First-principles data

a-Ga2O3, Ga atom (bonded to 5 O; to 4 O without the defect; 3.50 Å from the defect) at an O vacancy holding one H (charge +1; as H on metal; the missing O was bonded to 3 Ga; nearest metals Ga at 1.7 Å, Ga at 1.9 Å, Ga at 2.3 Å, Ga at 3.0 Å and Ga at 3.7 Å) / r2SCAN (remark: not checked against measurements; a learned potential made the glass; without the cell's charged background, about 0.2 eV higher per unit of positive charge; with the core hole its sign may differ) / initial-state Ga 1s binding energy relative to the average for gallium in the defect-free film 0.34 eV / initial-state Ga 1s core-level shift (CLS) from the same atom's binding energy in the pristine structure 0.13 eV
amorphous ternary oxide containing indium and gallium in a mole ratio of 1 to 5, Ga atom (bonded to 3 O and 1 H; to 4 O without the defect; 1.63 Å from the defect) at an O vacancy holding one H (charge +1; as H on metal; the missing O was bonded to 1 In and 2 Ga; nearest metals Ga at 1.6 Å, Ga at 2.0 Å, In at 2.5 Å, Ga at 3.3 Å and Ga at 3.6 Å) / r2SCAN (remark: not checked against measurements; a learned potential made the glass; without the cell's charged background, about 0.2 eV higher per unit of positive charge; with the core hole its sign may differ) / initial-state Ga 1s binding energy relative to the average for gallium in the defect-free film 0.30 eV / initial-state Ga 1s core-level shift (CLS) from the same atom's binding energy in the pristine structure 0.80 eV
amorphous ternary oxide containing gallium and zinc in a mole ratio of 2 to 1, Ga atom (bonded to 5 O; to 4 O without the defect; 3.75 Å from the defect) at an O vacancy (charge +2; the missing O was bonded to 2 Ga and 1 Zn; nearest metals Ga at 1.8 Å, Zn at 2.3 Å, Ga at 2.4 Å, Ga at 3.1 Å and Ga at 3.1 Å) / r2SCAN (remark: not checked against measurements; a learned potential made the glass; without the cell's charged background, about 0.2 eV higher per unit of positive charge; with the core hole its sign may differ) / initial-state Ga 1s binding energy relative to the average for gallium in the defect-free film -0.09 eV / initial-state Ga 1s core-level shift (CLS) from the same atom's binding energy in the pristine structure 0.05 eV
a-InGaZnO (In:Ga:Zn = 3:2:1), Ga atom (neighbours O at 1.85, 1.91, 1.99, 2.00 and 2.02 Å; nearest metal In at 3.04 Å; 2.62 Å from the defect) at interstitial H (charge +1; as a hydroxyl; nearest metals In at 2.6 Å, In at 2.6 Å, Ga at 2.6 Å, Ga at 2.7 Å and In at 3.0 Å) / r2SCAN (remark: not checked against measurements; a learned potential made the glass; without the cell's charged background, about 0.2 eV higher per unit of positive charge; with the core hole its sign may differ) / initial-state Ga 1s binding energy relative to the average for gallium in the defect-free film 0.07 eV / initial-state Ga 1s core-level shift (CLS) from the same atom's binding energy in the pristine structure 0.51 eV
amorphous ternary oxide containing indium and gallium in a mole ratio of 1 to 2, Ga atom (bonded to 4 O; 2.33 Å from the defect) at interstitial H (charge -1; as H on metal; nearest metals In at 1.8 Å, Ga at 2.3 Å, Ga at 2.5 Å, In at 3.0 Å and In at 3.1 Å) / r2SCAN (remark: not checked against measurements; a learned potential made the glass; usually not the lowest form at this charge; without the cell's charged background, about 0.2 eV higher per unit of positive charge; with the core hole its sign may differ) / initial-state Ga 1s binding energy relative to the average for gallium in the defect-free film -0.11 eV / initial-state Ga 1s core-level shift (CLS) from the same atom's binding energy in the pristine structure -0.02 eV
amorphous ternary oxide containing gallium and zinc in a mole ratio of 5 to 1, Ga atom (bonded to 4 O; 3.10 Å from the defect) at an O vacancy (charge +2; the missing O was bonded to 3 Ga; nearest metals Ga at 1.9 Å, Ga at 2.8 Å, Ga at 2.9 Å, Ga at 3.1 Å and Ga at 3.6 Å) / r2SCAN (remark: not checked against measurements; a learned potential made the glass; includes a lasting rearrangement of the glass; without the cell's charged background, about 0.2 eV higher per unit of positive charge; with the core hole its sign may differ) / initial-state Ga 1s binding energy relative to the average for gallium in the defect-free film -0.74 eV / initial-state Ga 1s core-level shift (CLS) from the same atom's binding energy in the pristine structure -0.59 eV
a-InGaZnO (In:Ga:Zn = 2:1:2), Ga atom (neighbours O at 1.79, 1.82, 1.84 and 1.90 Å; nearest metal In at 2.83 Å; 2.52 Å from the defect) at an O vacancy (charge +2; the missing O was bonded to 2 In, 1 Ga and 1 Zn; nearest metals Zn at 2.0 Å, Ga at 2.5 Å, In at 2.6 Å, In at 2.7 Å and Ga at 2.8 Å) / r2SCAN (remark: not checked against measurements; a learned potential made the glass; without the cell's charged background, about 0.2 eV higher per unit of positive charge; with the core hole its sign may differ) / initial-state Ga 1s binding energy relative to the average for gallium in the defect-free film 0.21 eV / initial-state Ga 1s core-level shift (CLS) from the same atom's binding energy in the pristine structure 0.50 eV
amorphous Ga-Zn oxide (Ga:Zn = 1:1), Ga atom (with a share of the trapped electrons; neighbours O at 1.86, 1.87 and 1.89 Å; H at 1.53 Å; nearest metal Zn at 2.90 Å; 1.53 Å from the defect) at an O vacancy with one H 3.9 Å away (charge -1; as H on metal; the missing O was bonded to 3 Ga; the metals nearest to the vacant site are Ga at 1.3 Å, Ga at 1.5 Å, Zn at 1.8 Å, Zn at 3.2 Å and Zn at 3.3 Å) / r2SCAN (remark: not checked against measurements; a learned potential made the glass; metals trap two of the electrons; without the cell's charged background, about 0.2 eV higher per unit of positive charge; with the core hole its sign may differ) / initial-state Ga 1s binding energy relative to the average for gallium in the defect-free film -0.16 eV / initial-state Ga 1s core-level shift (CLS) from the same atom's binding energy in the pristine structure -0.34 eV
a-InGaZnO (In:Ga:Zn = 2:3:1), Ga atom (neighbours O at 1.82, 1.82, 1.84 and 1.93 Å; nearest metal Ga at 3.27 Å; 2.44 Å from the defect) at interstitial H (charge +1; as a hydroxyl; nearest metals Ga at 2.4 Å, Ga at 2.7 Å, Ga at 2.7 Å, Ga at 3.4 Å and In at 3.5 Å) / r2SCAN (remark: not checked against measurements; a learned potential made the glass; without the cell's charged background, about 0.2 eV higher per unit of positive charge; with the core hole its sign may differ) / initial-state Ga 1s binding energy relative to the average for gallium in the defect-free film 0.16 eV / initial-state Ga 1s core-level shift (CLS) from the same atom's binding energy in the pristine structure 0.38 eV
amorphous In-Ga-Zn oxide (In:Ga:Zn = 1:3:6), Ga atom (bonded to 4 O; 3.59 Å from the defect) at interstitial H (charge -1; as H on metal; nearest metals Zn at 1.7 Å, Ga at 1.9 Å, Zn at 2.1 Å, Ga at 2.4 Å and Zn at 2.9 Å) / r2SCAN (remark: not checked against measurements; a learned potential made the glass; usually not the lowest form at this charge; without the cell's charged background, about 0.2 eV higher per unit of positive charge; with the core hole its sign may differ) / initial-state Ga 1s binding energy relative to the average for gallium in the defect-free film 0.31 eV / initial-state Ga 1s core-level shift (CLS) from the same atom's binding energy in the pristine structure -0.01 eV
a-InGaZnO (In:Ga:Zn = 1:3:2), Ga atom (bonded to 4 O; 2.99 Å from the defect) at interstitial H (charge -1; as a hydroxyl; nearest metals Zn at 2.6 Å, Zn at 2.7 Å, Ga at 2.7 Å, In at 2.8 Å and Ga at 2.9 Å) / r2SCAN (remark: not checked against measurements; a learned potential made the glass; metals trap two of the electrons, and in HSE06 such forms are almost never as stable as charge +1; without the cell's charged background, about 0.2 eV higher per unit of positive charge; with the core hole its sign may differ) / initial-state Ga 1s binding energy relative to the average for gallium in the defect-free film 0.31 eV / initial-state Ga 1s core-level shift (CLS) from the same atom's binding energy in the pristine structure 0.11 eV
a-InGaZnO (In:Ga:Zn = 10:1:1), Ga atom (with a share of the trapped electrons; neighbours O at 1.89, 1.94, 1.98 and 2.06 Å; nearest metal In at 2.71 Å; 2.72 Å from the defect) at an O vacancy holding one H (charge -1; as H on metal; the missing O was bonded to 4 In; nearest metals In at 2.0 Å, In at 2.5 Å, In at 2.5 Å, Ga at 2.7 Å and In at 3.2 Å) / r2SCAN (remark: not checked against measurements; a learned potential made the glass; it may ionize in a larger cell; metals trap two of the electrons, and in HSE06 such forms are almost never as stable as charge +1; includes a lasting rearrangement of the glass; without the cell's charged background, about 0.2 eV higher per unit of positive charge; with the core hole its sign may differ) / initial-state Ga 1s binding energy relative to the average for gallium in the defect-free film 0.23 eV / initial-state Ga 1s core-level shift (CLS) from the same atom's binding energy in the pristine structure 0.18 eV
amorphous ternary oxide containing indium and gallium in a mole ratio of 2 to 1, Ga atom (bonded to 4 O; 3.32 Å from the defect) at an O vacancy holding one H (charge +1; as H on metal; the missing O was bonded to 4 In; nearest metals In at 2.1 Å, In at 2.1 Å, In at 2.4 Å, In at 2.5 Å and Ga at 3.4 Å) / r2SCAN (remark: not checked against measurements; a learned potential made the glass; without the cell's charged background, about 0.2 eV higher per unit of positive charge; with the core hole its sign may differ) / initial-state Ga 1s binding energy relative to the average for gallium in the defect-free film -0.14 eV / initial-state Ga 1s core-level shift (CLS) from the same atom's binding energy in the pristine structure 0.04 eV
a-InGaZnO (In:Ga:Zn = 1:2:1), Ga atom (bonded to 4 O; 3.98 Å from the defect) at interstitial H (charge -1; as H on metal; nearest metals Ga at 1.7 Å, In at 2.1 Å, Zn at 3.5 Å, Ga at 3.6 Å and Ga at 3.8 Å) / r2SCAN (remark: not checked against measurements; a learned potential made the glass; usually not the lowest form at this charge; includes a lasting rearrangement of the glass; without the cell's charged background, about 0.2 eV higher per unit of positive charge; with the core hole its sign may differ) / initial-state Ga 1s binding energy relative to the average for gallium in the defect-free film -0.23 eV / initial-state Ga 1s core-level shift (CLS) from the same atom's binding energy in the pristine structure 0.32 eV
a-InGaZnO (In:Ga:Zn = 2:1:3), Ga atom (bonded to 5 O; 3.76 Å from the defect) at interstitial H (charge -1; as a hydroxyl; nearest metals Zn at 2.3 Å, In at 2.5 Å, Zn at 2.6 Å, In at 2.8 Å and In at 2.8 Å) / r2SCAN (remark: not checked against measurements; a learned potential made the glass; it may ionize in a larger cell; metals trap two of the electrons, and in HSE06 such forms are almost never as stable as charge +1; without the cell's charged background, about 0.2 eV higher per unit of positive charge; with the core hole its sign may differ) / initial-state Ga 1s binding energy relative to the average for gallium in the defect-free film 0.06 eV / initial-state Ga 1s core-level shift (CLS) from the same atom's binding energy in the pristine structure -0.01 eV
amorphous ternary oxide containing indium and gallium in a mole ratio of 1 to 1, Ga atom (neighbours O at 1.81, 1.89 and 1.91 Å; H at 1.61 Å; nearest metal In at 2.97 Å; 1.61 Å from the defect) at an O vacancy holding one H (charge -1; as H on metal; the missing O was bonded to 3 In and 1 Ga; nearest metals Ga at 1.9 Å, In at 2.4 Å, In at 2.6 Å, In at 2.7 Å and In at 3.1 Å) / r2SCAN (remark: not checked against measurements; a learned potential made the glass; it may ionize in a larger cell; metals trap two of the electrons, and in HSE06 such forms are almost never as stable as charge +1; includes a lasting rearrangement of the glass; without the cell's charged background, about 0.2 eV higher per unit of positive charge; with the core hole its sign may differ) / initial-state Ga 1s binding energy relative to the average for gallium in the defect-free film 0.27 eV / initial-state Ga 1s core-level shift (CLS) from the same atom's binding energy in the pristine structure 0.40 eV